First-principles data

With r²SCAN+rVV10, we obtain for wurtzite AlN in which Mg replaces 4.17% of the cations and O replaces 4.17% of the anions (unstressed, one Al46Mg2N46O2 SQS, uniform polarity inversion across the flat-layer hexagonal state) (remark: this method missed its lab check; real films switch at far lower fields) an intrinsic coercive field from the path's steepest slope (forward) of 29.0 MV/cm and an intrinsic coercive field from the path's steepest slope (backward) of 29.0 MV/cm.
With DFT (PBEsol), we obtain for Gd-doped polar orthorhombic ZrO2 (Pca2₁) with Gd on 6.25% of cation sites and charge-compensating vacancies on 1.56% of O sites ((001) layer under equibiaxial strain of 0%, one Zr30Gd2O63 special quasi-random cell, domain-wall-free polarization reversal through the tetragonal phase) (remark: the same calculation in r2SCAN+rVV10 missed its lab check; real films switch at far lower fields) an intrinsic coercive field from the path's steepest slope (forward) of 6.2 MV/cm and an intrinsic coercive field from the path's steepest slope (backward) of 4.9 MV/cm.
With DFT (PBEsol), we obtain for wurtzite GaN doped with 33.3% La on the cation sites (ε = +1% (biaxial), (0001) film, Ga32La16N48 SQS supercell, collective wurtzite-to-wurtzite inversion via the layered-hexagonal geometry) (remark: the same calculation in r2SCAN+rVV10 missed its lab check; real films switch at far lower fields) an intrinsic coercive field from the path's steepest slope (forward) of 33.3 MV/cm and an intrinsic coercive field from the path's steepest slope (backward) of 28.0 MV/cm.
Calculations on polar orthorhombic (Pca21) ZrO2 with Y on 6.25% of the cation sites and compensating vacancies on 1.56% of the O sites ((111) film at +1% biaxial strain, one quasi-random Zr30Y2O63 cell, uniform polarization reversal with the polar and spacer layers swapping roles) with DFT (PBEsol) (remark: the same calculation in r2SCAN+rVV10 missed its lab check; real films switch at far lower fields) yield an intrinsic coercive field from the path's steepest slope (forward) of 6.6 MV/cm and an intrinsic coercive field from the path's steepest slope (backward) of 4.6 MV/cm.
Calculations on polar orthorhombic (Pca21) Hf0.5Zr0.5O2 with Y on 6.25% of the cation sites and compensating vacancies on 1.56% of the O sites ((001) film at -2% biaxial strain, one quasi-random Hf15Zr15Y2O63 cell, uniform polarization reversal with the polar and spacer layers swapping roles) with r2SCAN meta-GGA (remark: the same calculation in r2SCAN+rVV10 missed its lab check; real films switch at far lower fields) yield an intrinsic coercive field from the path's steepest slope (forward) of 10.6 MV/cm and an intrinsic coercive field from the path's steepest slope (backward) of 8.1 MV/cm.
Calculations on GaN (wurtzite), Mg content 16.7% and Hf content 16.7% of cation sites (unstressed, one Ga32Mg8Hf8N48 SQS, uniform polarity inversion across the flat-layer hexagonal state) with r2SCAN meta-GGA (remark: the same calculation in r2SCAN+rVV10 missed its lab check; real films switch at far lower fields) yield an intrinsic coercive field from the path's steepest slope (forward) of 22.5 MV/cm and an intrinsic coercive field from the path's steepest slope (backward) of 23.4 MV/cm.
With DFT-LDA, we obtain for AlN (wurtzite), Zn content 16.7% and Hf content 16.7% of cation sites (unstressed, one Al32Zn8Hf8N48 SQS, uniform polarity inversion across the flat-layer hexagonal state) (remark: the same calculation in r2SCAN+rVV10 missed its lab check; real films switch at far lower fields) an intrinsic coercive field from the path's steepest slope (forward) of 17.2 MV/cm and an intrinsic coercive field from the path's steepest slope (backward) of 17.1 MV/cm.
Calculations on polar orthorhombic (Pca21) HfO2 with Al on 3.12% of the cation sites and F on 1.56% of the anion sites (all stresses relaxed to zero, one SQS model Hf31AlO63F, homogeneous (not domain-wall) switching with polar and spacer layers swapped) with DFT (PBEsol) (remark: the same calculation in r2SCAN+rVV10 missed its lab check; real films switch at far lower fields) yield an intrinsic coercive field from the path's steepest slope (forward) of 14.7 MV/cm and an intrinsic coercive field from the path's steepest slope (backward) of 12.7 MV/cm.
With r2SCAN meta-GGA, we obtain for wurtzite AlN with Yb on 8.33% of the cation sites (stress-free, one quasi-random Al44Yb4N48 cell, uniform polarization reversal through the layered hexagonal structure) (remark: the same calculation in r2SCAN+rVV10 missed its lab check; real films switch at far lower fields) an intrinsic coercive field from the path's steepest slope (forward) of 29.1 MV/cm and an intrinsic coercive field from the path's steepest slope (backward) of 29.1 MV/cm.
Calculations on polar orthorhombic (Pca21) Hf0.5Zr0.5O2 with Co on 3.12% of the cation sites and compensating vacancies on 1.56% of the O sites (stress-free, one quasi-random Zr16Hf15CoO63 cell, uniform polarization reversal through the tetragonal structure) with DFT (PBEsol) (remark: the same calculation in r2SCAN+rVV10 missed its lab check; real films switch at far lower fields) yield an intrinsic coercive field from the path's steepest slope (forward) of 11.3 MV/cm and an intrinsic coercive field from the path's steepest slope (backward) of 9.9 MV/cm.
With r2SCAN meta-GGA, we obtain for wurtzite AlN doped with 33.3% Sc on the cation sites (ε = -1% (biaxial), (0001) film, Al32Sc16N48 SQS supercell, collective wurtzite-to-wurtzite inversion via the layered-hexagonal geometry) (remark: the same calculation in r2SCAN+rVV10 missed its lab check; real films switch at far lower fields) an intrinsic coercive field from the path's steepest slope (forward) of 27.3 MV/cm and an intrinsic coercive field from the path's steepest slope (backward) of 27.3 MV/cm.
With r2SCAN meta-GGA, we obtain for Gd/Nb co-substituted Pca2₁ Hf0.5Zr0.5O2 (Gd on 12.5% of cation sites, Nb on 12.5% of cation sites) (unstressed, one Hf12Zr12Gd4Nb4O64 SQS, uniform polarization inversion, polar → tetragonal → reversed polar) (remark: the same calculation in r2SCAN+rVV10 missed its lab check; real films switch at far lower fields) an intrinsic coercive field from the path's steepest slope (forward) of 5.9 MV/cm and an intrinsic coercive field from the path's steepest slope (backward) of 8.4 MV/cm.
With DFT-LDA, we obtain for wurtzite GaN doped with 4.17% In on the cation sites (unstressed, one Ga46In2N48 SQS, uniform polarity inversion across the flat-layer hexagonal state) (remark: the same calculation in r2SCAN+rVV10 missed its lab check; real films switch at far lower fields) an intrinsic coercive field from the path's steepest slope (forward) of 40.7 MV/cm and an intrinsic coercive field from the path's steepest slope (backward) of 40.7 MV/cm.
With r2SCAN meta-GGA, we obtain for polar orthorhombic (Pca21) HfO2 ((011) film at 0% biaxial strain, uniform polarization reversal with oxygen crossing the cation planes, through Pbcm) (remark: the same calculation in r2SCAN+rVV10 missed its lab check; real films switch at far lower fields) an intrinsic coercive field from the path's steepest slope (forward) of 18.5 MV/cm and an intrinsic coercive field from the path's steepest slope (backward) of 18.5 MV/cm.
Calculations on Sr-doped polar orthorhombic HfO2 (Pca2₁) with Sr on 3.12% of cation sites and charge-compensating vacancies on 1.56% of O sites ((111) layer under equibiaxial strain of 0%, one Hf31SrO63 special quasi-random cell, domain-wall-free polarization reversal through the tetragonal phase) with DFT (PBEsol) (remark: the same calculation in r2SCAN+rVV10 missed its lab check; the tetragonal structure is distorted; real films switch at far lower fields) yield an intrinsic coercive field from the path's steepest slope (forward) of 17.9 MV/cm and an intrinsic coercive field from the path's steepest slope (backward) of 12.1 MV/cm.
Calculations on Gd-doped polar orthorhombic Hf0.5Zr0.5O2 (Pca2₁) with Gd on 6.25% of cation sites and charge-compensating vacancies on 1.56% of O sites ((001) layer under equibiaxial strain of -2%, one Hf15Zr15Gd2O63 special quasi-random cell, domain-wall-free polarization reversal through the tetragonal phase) with DFT-LDA (remark: the same calculation in r2SCAN+rVV10 missed its lab check; real films switch at far lower fields) yield an intrinsic coercive field from the path's steepest slope (forward) of 9.0 MV/cm and an intrinsic coercive field from the path's steepest slope (backward) of 7.4 MV/cm.